{"compound": "hexagonal La(0001)/cubic CsPbF3(110) interface", "method": "r²SCAN+rVV10", "shortest distance across [Å]": 2.15, "interface dipole [eV]": 0.193}